DFT results

DyPdSn (Pnma, No. 62) by PBEsol, harmonic → PBEsol average force constant of tin 143 N/m